At the RPBE level, tetrataenite (NiFe) shows a mean density of states in a window of roughly ±0.2 eV centred on EF of 0.656 states/eV per atom, a mean Fermi velocity ⟨vF⟩ of 4.700 10⁵ m/s, a spin polarisation of the electronic states near the Fermi level of -53.06 % and a largest on-site spin moment of 2.763 μB. Experiment gives Fe0.5Ni0.5 (alloy, Fm-3m) an ordered moment of 2.54 μB (single crystal, for Fe, 300 K, disordered, neutron scattering).
According to DFT (PBEsol), tetragonal IrCoAl2 (P4/mmm) (under uniaxial strain of +3.6% in the [001] direction) has a calculated VBM–CBM gap of 0.00 eV.
According to AM05, rhombohedral Li2TaNbO6 (R3) ((0001) plane strained biaxially by +1.6%) has an atomic volume of 10.9 Å3/atom.
At the r2SCAN meta-GGA level, orthorhombic NbMoSi4 (Cmme) shows an E_form of -0.43 eV per atom.
At the DFT (PBEsol) level, monoclinic Co2GeS2Se (P2_1) ((010) biaxial strain, ε∥ = +2.4%, ε⊥ = 0) (remark: doubtful: the gap is so narrow that the bands may be crossed or inverted) shows a calculated VBM–CBM gap of 0.08 eV.
At the DFT (PBE) level, cubic vacancy-ordered double perovskite rubidium hexaiodostannate ((001) plane strained biaxially by +2.4%) shows a ρ_calc of 4.096 g/cm³, an average nearest-neighbor distance of 3.190 Å, a distance from iodine to the closest atom in its first coordination shell of 2.892 Å, a maximum first-shell I–neighbour separation r_max of 2.914 Å and an ε⊥ (normal to the (001) plane) of -3.022 %.
According to DFT (PBE), monoclinic Ge2ZrTiO8 (P2) ((001) plane strained biaxially by +1.5%) (remark: doubtful) has a harmonic average of the effective mass of holes over crystal directions of 2.980 m0.
At the r2SCAN meta-GGA level, tetragonal Ca3PbF8 (P4/mmm) (shear strain of +5.4% between the [110] and [001] directions) shows an effective mass of electrons of 1.29 m0.
According to HSE06 hybrid DFT, HfVO4 (Pc) has a calculated VBM–CBM gap of 2.54 eV.
At the CHGNet 0.3.0 (machine-learned potential) level, a two-dimensional (2D) nanosheet of VSnS4 (remark: without LO-TO splitting) shows a highest-frequency Γ mode without LO–TO splitting of 270 cm⁻¹.
At the TPSS level, a two-dimensional (2D) nanosheet of BiSbTe3 (uniaxial strain of +1.5% in the sheet plane, transverse to the shortest primitive vector) shows a conduction band minimum below the vacuum level of 4.37 eV.
At the r2SCAN meta-GGA level, tetragonal PZT 50/50 (P4/mmm) (remark: doubtful) shows an effective mass of electrons of 0.82 m0.
According to r2SCAN meta-GGA, CdSnAs2 (P-4m2) has a calculated VBM–CBM gap of 0.00 eV. As measured, CdSnAs2 (chalcopyrite, I-42d) has a band gap of 0.26 eV.
According to r2SCAN meta-GGA, monoclinic Ge3Si (C2/m) (+3% strain along [001], no Poisson relaxation) has a calculated direct gap Eg,dir of 0.300 eV.
According to DFT (PBEsol), tetragonal Mn6FeNi7 (P4/mmm) has a net spin moment of 2.14 μ_B/atom.
At the r2SCAN meta-GGA level, rhombohedral Ge4S3Te (R-3m) shows a cell length a of 3.928 Å, a unit-cell parameter c of 38.26 Å, a ρ_calc of 5.011 g/cm³ and an average nearest-neighbor distance of 2.750 Å.
At the PBEsol+D3(BJ) level, orthorhombic InAlPAs (Pmm2) (shear strain of +4.5% between the [100] and [001] directions) shows a calculated direct gap Eg,dir of 1.090 eV.
At the DFT (PBEsol) level, AlBP2 (P3m1) shows a lowest optical phonon frequency at Γ (imaginary shown as negative) of 120.0 cm⁻¹.
At the rigid-ion Morse (force field) level, tetragonal Ba2SrTi3O9 (P4mm) ((001) plane strained biaxially by -0.8%) (remark: doubtful) shows a strain energy per atom of 1.154 meV atom⁻¹ and an average in-plane stress (σxx + σyy)/2 (tensile > 0) of -1.867 GPa.
At the revTPSS level, tetragonal PbSrTi2O6 (P4/mmm) (remark: doubtful: it includes the strain energy of another functional's geometry) shows an E_form of -2.76 eV per atom.
At the MACE-MPA-0 (machine-learned potential) level, trigonal PdCr2RuP4 (P-3m1) ((0001) plane strained biaxially by -2.4%) shows an atomic volume of 12.9 Å3/atom.
According to HSE06@PBE, GeSi3O8 (P-4) (+2% uniaxial strain along [100]) has a calculated direct gap Eg,dir of 7.057 eV.
At the DFT (PBE) level, monoclinic MoGeSi (P2_1/m) (under uniaxial strain of +1% in the [100] direction) shows a maximum first-shell Ge–neighbour separation r_max of 3.066 Å and a strain averaged over the two transverse directions of -0.223 %.
According to DFT-LDA, monoclinic Na2H2OSe (Pm) (external pressure of 4 GPa) has a maximum first-shell H–neighbour separation r_max of 1.502 Å and a volume change of -12.58 %.